DFT results

TaFeTe2 (space group P3m1, no. 156), up-up-down spin configuration / r2SCAN+D3(BJ) / max. atomic spin moment ms 1.568 μ_B
Mg2ScMoO6 (space group C2/m, no. 12) / r2SCAN / max. atomic spin moment ms 0.852 μ_B
RbCeS2 (space group R-3m), +4.5% shear strain between [11-20] and [0001] / r2SCAN / max. atomic spin moment ms 0.990 μ_B / energy difference ΔE with respect to the unstrained lattice 4.424 meV/atom / τ 1.049 GPa
bilayer Ruddlesden–Popper La3Co2O7 / HSE06 (remark: doubtful) / max. atomic spin moment ms 0.579 μ_B
sodium chromium disulfide (NaCrS2) (space group P-3m1, no. 164) / LDA / max. atomic spin moment ms 2.662 μ_B / MAE (positive for easy axis) -0.002 meV/atom / magnetocrystalline anisotropy energy density (positive for an easy axis) -0.020 MJ/m³ / orbital moment m_orb of the most strongly magnetic element -0.026 μ_B; vs lab value: NaCrS2 (R-3m): ordered moment 2.48 μB (for Cr, powder neutron diffraction)
Fe2TlTe3 (space group Cmcm, no. 63), parallel spin alignment / HSE06 / max. atomic spin moment ms 2.965 μ_B
MgMn5Se6 (space group P-62m, no. 189) / HSE06 / max. atomic spin moment ms 4.556 μ_B
Ni2AgCu5 (space group C2/m), +2% biaxial strain in the (010) plane / PBEsol / max. atomic spin moment ms 0.000 μ_B / average in-plane stress (tensile positive) 5.523 GPa
LaNiO6I (space group P312) / r2SCAN+rVV10 / max. atomic spin moment ms 1.673 μ_B
MnB (space group Cmcm), -0.8% biaxial strain in the (010) plane / LDA (remark: doubtful: the pseudopotential, basis or grid may have caused an error) / max. atomic spin moment ms 1.843 μ_B
Hf2TiO5 (space group Cmc21, no. 36) / r2SCAN / max. atomic spin moment ms 1.325 μ_B
CrHfF6 (space group I4/mmm, no. 139) / HSE06 / max. atomic spin moment ms 3.121 μ_B
RbMnBiCl6 (space group P312, no. 149), with the lattice vectors of CsMnBiCl6 / r2SCAN0 / max. atomic spin moment ms 4.601 μ_B
1T-Li2NiO2, up-up-down spin configuration / r2SCAN50 / max. atomic spin moment ms 1.808 μ_B / magnetic energy difference E − E(FM start) 7.328 meV per Ni atom
C4H12Br4FeP (space group F-43m), +2% biaxial strain in the (001) plane / LDA / max. atomic spin moment ms 3.573 μ_B
ReTe2Cl12 (space group P-1, no. 2) / rev-vdW-DF2 / max. atomic spin moment ms 2.189 μ_B